Calculated properties

We ran r2SCAN50 on a neutral missing H atom (4-fold site) in Na2CsH3 (Immm, orthorhombic) (calculated in a cell of 30 atoms) and found that its calculated highest occupied to lowest unoccupied eigenvalue gap is 3.107 eV, its total spin magnetic moment of the cell is 1 μ_B and its max. atomic spin moment m_s is 0.019 μ_B. When a neutral Ti-on-Pt antisite defect in ordered TiPtGe0.25Si0.75 (I-42m, tetragonal) (calculated in a cell of 24 atoms) is calculated with HSE06, the calculated highest occupied to lowest unoccupied eigenvalue gap is 0.051 eV, the total spin magnetic moment of the cell is 4 μ_B and the max. atomic spin moment m_s is 1.261 μ_B. When Lu substituting for Er in elpasolite ErNaRb2F6 (1-in-4 replacement) is calculated with r2SCAN, the calculated highest occupied to lowest unoccupied eigenvalue gap is 0.497 eV. When a neutral Cl-on-N antisite in RbNiC2N2Cl (I4/mmm) (28-atom cell) is calculated with r2SCAN+rVV10, the calculated highest occupied to lowest unoccupied eigenvalue gap is 0.143 eV. We ran HISS on S substituting for F (site 1 of 3) in TiCaF5 (C2/c, monoclinic) (1-in-20 replacement) and found that its calculated highest occupied to lowest unoccupied eigenvalue gap is 1.342 eV, its total spin magnetic moment of the cell is 3 μ_B and its max. atomic spin moment m_s is 0.765 μ_B. We ran HSE06 on Bi2Au4LaBa9 (P1, triclinic) (small pair separation) and found that its calculated highest occupied to lowest unoccupied eigenvalue gap is 0.000 eV. We ran PBEsol+D3(BJ) on Ga substituting for Hg in AgCuHgGeTe4 (I-4) (1 in 5) and found that its calculated highest occupied to lowest unoccupied eigenvalue gap is 0.000 eV. When Nb substituting for Co in B20 CoSi (P213) (1 in 16) is calculated with LDA, the calculated highest occupied to lowest unoccupied eigenvalue gap is 0.000 eV. When Bi substituting for Mo in Mo3Te4 (R-3) (1 in 12) is calculated with HSE06, the calculated highest occupied to lowest unoccupied eigenvalue gap is 0.000 eV. When a neutral missing In atom (site 1 of 2) in ordered Cs0.5K0.5InI2 (P2/m, monoclinic) (calculated in a cell of 32 atoms) is calculated with DD-RSH-CAM (remark: doubtful: the run may have ended in a false, metastable or unconverged electronic or spin state), the calculated highest occupied to lowest unoccupied eigenvalue gap is 0.000 eV. When a neutral missing Ca atom in Sn2CaS5 (Pmmn, orthorhombic) (calculated in a cell of 32 atoms) is calculated with GW (G0W0 from r2SCAN), the calculated highest occupied to lowest unoccupied eigenvalue gap is 0.646 eV. When a neutral In-on-Sb antisite (site 5 of 8) in InGa6AlSb8 (P1) (32-atom cell) is calculated with HSE06, the calculated highest occupied to lowest unoccupied eigenvalue gap is 0.000 eV. When Hf substituting for Cd in CdAs2 (I4122, tetragonal) (1-in-8 replacement) is calculated with HSE06 (remark: doubtful: the moment doesn't fit the electron count, so bands are partly filled on this k-mesh), the calculated highest occupied to lowest unoccupied eigenvalue gap is 0.000 eV, the total spin magnetic moment of the cell is 0.750 μ_B and the max. atomic spin moment m_s is 0.306 μ_B. When a neutral Te-on-Se antisite defect (site 2 of 3) in ordered Cd0.2Hg0.8Se0.6Te0.4 (Cm, monoclinic) (calculated in a cell of 30 atoms) is calculated with HSE06, the calculated highest occupied to lowest unoccupied eigenvalue gap is 0.095 eV. When ZnHg2STe2 (I-4m2, tetragonal) is calculated with r2SCAN+D4, the calculated highest occupied to lowest unoccupied eigenvalue gap is 0.112 eV. We ran HSE06 on Fe substituting for Zn (site 1 of 8) in ZnS (P3m1) (1 in 24) and found that its calculated highest occupied to lowest unoccupied eigenvalue gap is 3.210 eV, its total spin magnetic moment of the cell is 4 μ_B and its max. atomic spin moment m_s is 3.530 μ_B.